Computed values

Crystal & Symmetry & Functional & Remark & Formation energy referenced to the Pm$\bar{3}$m phases of FeAl and PdAl [meV atom⁻¹] \\
\hline
Al3 Fe2 Pd1 & P$\bar{3}$m1 & HISS & doubtful: the cells may be in different spin or electronic states, so their differences needn't come from the stated change & 210.5 \\